DFT results

Ti3CrMo2N6 in P-6; RPBE (remark: doubtful: it includes the strain energy of another functional's geometry); energy of mixing from TiMoN2 and TiCrN2 in the P-6 structure: 2.313 meV/atom